First-principles data

We ran DFT-r2SCAN on Ca2LaTaN4 (Pmn2_1) and found that its electron Frohlich coupling is 1.79, its electron polaron binding is 113 meV, its electron polaron mass is 1.6 m_e, its hole Frohlich coupling is 2.74, its hole polaron binding is 173 meV and its hole polaron mass is 5.1 m_e.
When Sc2CuAl3 (R-3m) is calculated with DFT-r2SCAN, the highest mode slope is 7.1 cm-1/GPa, the highest mode Gruneisen parameter is 1.58, the least Gruneisen parameter of modes from 50 cm-1 is 1.24 and the bulk modulus is 100 GPa.
When holes in TeF4 (P212121) is calculated with HSE06+SOC, the Seebeck coefficient at 900 K (doping 1e+18 per cm³) is 776 μV/K, the Seebeck coefficient at 900 K (doping 1e+19 per cm³) is 577 μV/K, the Seebeck coefficient at 900 K (doping 1e+20 per cm³) is 379 μV/K and the Seebeck coefficient at 900 K (doping 1e+21 per cm³) is 186 μV/K.
When BaYAgSeS2 (Cmcm) is calculated with r2SCAN+rVV10 (remark: has imaginary modes), the most imaginary phonon frequency is -17 cm-1, the highest phonon frequency is 285 cm-1 and the highest longitudinal phonon frequency at gamma is 284 cm-1.
We ran r2SCAN+SOC on CB electrons in Sr4SnTe5 (I4/mmm) (remark: The undoped crystal's own electrons and holes change the coefficient by 10 μV/K or more up to 10¹⁸ per cm³ at 900 K, and the second set's often at heavier doping and lower temperature too. Those values hang on the gap, and on giving electrons and holes the same relaxation time. r2SCAN usually makes a gap too narrow. HSE06 gives these bands a gap of 1.08 eV) and found that its highest power factor over relaxation time (300 K) is 15 ×10¹⁰ W/(m K² s), its highest power factor over relaxation time (600 K) is 44 ×10¹⁰ W/(m K² s) and its highest power factor over relaxation time (900 K) is 77 ×10¹⁰ W/(m K² s).
We ran DFT-r2SCAN on SnSb2O6 (P-31m) and found that its electronic permittivity is 4.65, its ionic permittivity is 31.5, its refractive index is 2.16, its birefringence is 0.001, its reflectance below the gap is 0.134 and its electronic polarisability is 16.9 Å³ per formula unit.
When LiBa3SbO6 (R-3c) is calculated with DFT-r2SCAN, the mean on site force constant (Li) is 26 N/m, the mean on site force constant (Ba) is 115 N/m, the mean on site force constant (Sb) is 557 N/m and the mean on site force constant (O) is 146 N/m.
We ran DFT-r2SCAN on ullmannite-type PdSbS (P2_13) and found that its highest phonon energy is 37 meV.